First-principles data

## NaLiGe₂Cl₆ (R3)
DFT (PBEsol) results
remark: doubtful
conduction-band effective mass: 0.91 m0